Calculated properties

- Cs2AuH2 [I4/mmm]: r²SCAN+rVV10 cell volume per atom 33.5 Å3/atom